| Formula | System | Functional | Remark | Average energy of the lowest minority-spin Mn d-like level in the conduction band referenced to the VBM [eV] | low-energy edge of the first minority-spin manganese d level in the conduction band, referenced to the valence band top [eV] | Upper edge of the lowest minority-spin Mn d band in the conduction band, above the VBM [eV] | Occupancy of the lowest-energy minority-spin Mn d-like state in the CB [%] | Mn-projected weight of the lowest spin-minority Mn d state in the conduction band [%] |
|---|---|---|---|---|---|---|---|---|
| R3m InGaZnO4 with 11.1% of the Ga atoms replaced by Mn (1.4×10²¹ cm⁻³) | crystalline, Ga and Zn in distinct layers, ordered neutral dopants, lattice constants fixed at pristine r2SCAN values, SOC neglected | HSE06 on r2SCAN geometries | not checked against measurements | 5.70 | 5.47 | 5.96 | 0.0 | 74 |